rev-vdW-DF2 gives the loss of one H atom from adsorbed CH₂NH₂ to the Ir(111) surface, leaving CHNH₂* and H* (remark: this method missed its lab check) an activation barrier from the adsorbed reactant of 0.51 eV.

rev-vdW-DF2 predicts that RuCl₂(CO)₃* → RuCl₂(CO)₂* + CO* on Al-terminated RuAl(100) (remark: this method missed its lab check; it probably has a faster way to split) has an activation barrier from the adsorbed reactant of 0.72 eV and an energy of the transition state relative to the gas-phase reactant of -3.74 eV.

rev-vdW-DF2 gives the reaction CH3NC* → CH2NC* + H* on Sc/Si-terminated ScSi(010) (axes c < a < b) (remark: this method missed its lab check) an activation barrier from the adsorbed reactant of 1.04 eV.

optB88-vdW//rev-vdW-DF2 predicts that the reaction IrF* → Ir* + F* on Si-terminated IrSi(011) (axes b < a < c) (remark: the same calculation in rev-vdW-DF2 missed its lab check; the saddle has no imaginary mode on a rigid slab; an earlier saddle may be higher) has an activation barrier from the adsorbed reactant of 0.51 eV.

rev-vdW-DF2 predicts that the reaction AlH3Cl* → AlH2Cl* + H* on Al-terminated θ-CuAl2(001) (remark: this method missed its lab check) has an activation barrier from the adsorbed reactant of 0.56 eV.

r2SCAN+rVV10//rev-vdW-DF2 predicts that the reaction SiHOCH(CH2N(CH3)2)(CH3)* → SiOCH(CH2N(CH3)2)(CH3)* + H* on Cu(111) (remark: the same calculation in rev-vdW-DF2 missed its lab check; a lower path, on which other bonds change too, may exist) has an activation barrier from the adsorbed reactant of 0.47 eV.

optB88-vdW//rev-vdW-DF2 gives the reaction HF* → F* + H* on Si-terminated tetragonal MoSi2(112) precovered with 14.5 F per nm² (1.24 nm² cell) (remark: the same calculation in rev-vdW-DF2 missed its lab check on clean surfaces' barriers; the surface itself rearranges; an adsorbed state may be short-lived; the layer has a lower arrangement that the search missed; the layer rearranges into a higher form than its reference, and a lower one may exist; may include a further rebuilding of the surface) an activation barrier from the adsorbed reactant of 0.99 eV.

rev-vdW-DF2 gives the reaction Ru(dmbd)(CO)3* → Ru(CO)3* + dmbd* on Ru(0001) precovered with 5.0 O per nm² (1.59 nm² cell, dmbd: 2,3-dimethylbutadiene) (remark: this method missed its lab check on clean surfaces' barriers; the layer rearranges into a higher form than its reference, and a lower one may exist; a lower path may have been missed; only an estimate, as no saddle converged; further bonds break past the saddle) an activation barrier from the adsorbed reactant of 2.18 eV and an energy of the transition state relative to the gas-phase reactant of -0.83 eV.

optB88-vdW//rev-vdW-DF2 predicts that the loss of one H atom from adsorbed CH₂NH to the Mo(110) surface, leaving CHNH* and H* (remark: the same calculation in rev-vdW-DF2 missed its lab check) has an activation barrier from the adsorbed reactant of 0.41 eV and an energy of the transition state relative to the gas-phase reactant of -2.16 eV.

r2SCAN+rVV10//rev-vdW-DF2 predicts that the reaction NHN* → NH* + N* on Rh(211) (remark: the same calculation in rev-vdW-DF2 missed its lab check; the slab's lower magnetic state isn't used) has an activation barrier from the adsorbed reactant of 0.52 eV.

RPBE//rev-vdW-DF2 predicts that the elementary step Co(PF₃)₂* → Co(PF₃)* + PF₃* on CoAl(110) with mixed Al/Co termination (remark: an earlier saddle may be higher; the saddle is mainly another motion than the bond's breaking) has an activation barrier from the adsorbed reactant of 0.21 eV.

RPBE//rev-vdW-DF2 predicts that CH₃N(CH₂)CH₂* → CH₃N(CH)CH₂* + H* on Al/Ir-terminated IrAl(110) has an activation barrier from the adsorbed reactant of 1.12 eV.

optB88-vdW//rev-vdW-DF2 predicts that the reaction C2* → 2 C* on Si-terminated HfSi(210) (axes b < c < a) (remark: the same calculation in rev-vdW-DF2 missed its lab check; the saddle has no imaginary mode on a rigid slab; the surface itself rearranges) has an activation barrier from the adsorbed reactant of 1.54 eV.

RPBE//rev-vdW-DF2 gives splitting of chemisorbed NiCl₂ into adsorbed NiCl and a chlorine adatom on Si-terminated NiSi₂(111) (remark: it probably has a faster way to split; the top lies below the separated reactants or products) an activation barrier from the adsorbed reactant of -0.04 eV and an energy of the transition state relative to the gas-phase reactant of -2.18 eV.

r2SCAN+rVV10//rev-vdW-DF2 predicts that Mo(HCl)(NH₂)* → Mo(NH₂)* + HCl* on the Mo/N-terminated β-Mo₂N(001) surface (remark: the same calculation in rev-vdW-DF2 missed its lab check; only an estimate, as no saddle converged; further bonds break past the saddle) has an activation barrier from the adsorbed reactant of 0.43 eV.

optB88-vdW//rev-vdW-DF2 gives splitting of chemisorbed C₂H₅ into adsorbed C₂H₄ and a hydrogen adatom on Si-terminated CoSi₂(111) (remark: the same calculation in rev-vdW-DF2 missed its lab check; the barrier may be too low, as DFT didn't follow the whole path) an activation barrier from the adsorbed reactant of 1.40 eV.

rev-vdW-DF2 gives the reaction CHNHC* → CNHC* + H* on Ni(111) (remark: this method missed its lab check) an activation barrier from the adsorbed reactant of 0.94 eV.

r2SCAN+rVV10//rev-vdW-DF2 predicts that the reaction SiCl2I2* → SiClI2* + Cl* on Ru/Si-terminated CsCl-type RuSi(110) (remark: the same calculation in rev-vdW-DF2 missed its lab check; the path may rise further; it probably has a faster way to split; only an estimate, as no saddle converged; further bonds break past the saddle) has an activation barrier from the adsorbed reactant of 0.06 eV and an energy of the transition state relative to the gas-phase reactant of -1.10 eV.

optB88-vdW//rev-vdW-DF2 gives the reaction Al(CH3)2(Cp)* → Al(CH3)(Cp)* + CH3* on Al/Ni-terminated NiAl(110) (remark: the same calculation in rev-vdW-DF2 missed its lab check) an activation barrier from the adsorbed reactant of 0.16 eV and an energy of the transition state relative to the gas-phase reactant of -0.95 eV.

RPBE//rev-vdW-DF2 predicts that the decomposition SiH₂F* → SiHF* + H* over Ni-terminated δ-Ni₂Si(100), indexed with b < a < c has an activation barrier from the adsorbed reactant of 0.30 eV.

RPBE//rev-vdW-DF2 predicts that Ti(NH)Br(ad) → Ti(HBr)N(ad) on TiN(100) (N/Ti-terminated) has an activation barrier from the adsorbed reactant of 2.85 eV.

optB88-vdW//rev-vdW-DF2 gives the reaction Ti(CH3CH(CH3)O)* → Ti* + CH3CH(CH3)O* on Al-terminated γ-TiAl(110) (remark: the same calculation in rev-vdW-DF2 missed its lab check) an activation barrier from the adsorbed reactant of 1.05 eV.

rev-vdW-DF2 gives the reaction CHCHCHCHCH* → CHCHCH* + C₂H₂* on Si-terminated MnP-type RhSi(011) (axes b < a < c) (remark: this method missed its lab check) an activation barrier from the adsorbed reactant of 1.25 eV.

RPBE//rev-vdW-DF2 predicts that C₂H₂* → CHC* + H* on Ni/Si-terminated NiSi(111) has an activation barrier from the adsorbed reactant of 2.07 eV and an energy of the transition state relative to the gas-phase reactant of -0.17 eV.

r2SCAN+rVV10//rev-vdW-DF2 predicts that the elementary step W(N(CH₃)₂)(ads) → W(ads) + N(CH₃)₂(ads) on the W(110) surface (remark: the same calculation in rev-vdW-DF2 missed its lab check) has an activation barrier from the adsorbed reactant of 0.63 eV.

RPBE//rev-vdW-DF2 predicts that CHCHCHCCH* → CHCCH* + C₂H₂* on Si-terminated TaSi₂(101̄2) has an activation barrier from the adsorbed reactant of 1.12 eV.

r2SCAN+rVV10//rev-vdW-DF2 gives SiCl₂F* → SiCl₂* + F* on Co/Si-terminated CoSi(100) (remark: the same calculation in rev-vdW-DF2 missed its lab check; the slab's lower magnetic state isn't used) an activation barrier from the adsorbed reactant of 0.46 eV.

RPBE//rev-vdW-DF2 predicts that AlH(CH₃)₂* dissociation to Al(CH₃)₂* and H* on the Al/Sc-terminated Al₃Sc(111) surface at a preadsorbed Al coverage of 16.4 nm⁻² (A = 1.16 nm²) (remark: the surface itself rearranges; the layer rearranges into a lower form than its reference; an adsorbed state may be short-lived; the barrier may be too high, as the path starts above the reactants' lowest state; counts from the reactant's rearranged layer) has an activation barrier from the adsorbed reactant of 0.57 eV and a reverse activation barrier from the separately adsorbed products of 0.24 eV.

rev-vdW-DF2 predicts that the reaction SiF3* → SiF2* + F* on Si-terminated C54-TiSi2(111) (remark: this method missed its lab check; the top lies below the separated reactants or products) has an activation barrier from the adsorbed reactant of 0.44 eV.